DFT results

La7Rh4Ir (Cm, no. 8) / r²SCAN / intraband plasma frequency 2.71 eV / v_F,rms 3.67 ×10⁵ m/s / resistivity–mean free path product (ρλ) 26.3 ×10⁻¹⁶ Ω m² / lowest plasma frequency ω_p 2.49 eV / maximum plasma frequency 2.98 eV / product of bulk resistivity and mean free path (ρ_0λ) along the optimal axis 21.8 ×10⁻¹⁶ Ω m²
Zr3Cu3O (Fd-3m, no. 227) / r²SCAN / intraband plasma frequency 2.35 eV / v_F,rms 2.12 ×10⁵ m/s / resistivity–mean free path product (ρλ) 21.1 ×10⁻¹⁶ Ω m²
CaScPd6 (P4/mmm, no. 123) / r²SCAN / intraband plasma frequency 4.20 eV / v_F,rms 3.76 ×10⁵ m/s / resistivity–mean free path product (ρλ) 13.0 ×10⁻¹⁶ Ω m² / lowest plasma frequency ω_p 4.16 eV / maximum plasma frequency 4.22 eV / product of bulk resistivity and mean free path (ρ_0λ) along the optimal axis 12.9 ×10⁻¹⁶ Ω m²
TiCrGeC (P-3m1, no. 164) / r²SCAN / intraband plasma frequency 3.32 eV / v_F,rms 3.78 ×10⁵ m/s / resistivity–mean free path product (ρλ) 18.7 ×10⁻¹⁶ Ω m² / lowest plasma frequency ω_p 2.08 eV / maximum plasma frequency 3.79 eV / product of bulk resistivity and mean free path (ρ_0λ) along the optimal axis 14.6 ×10⁻¹⁶ Ω m²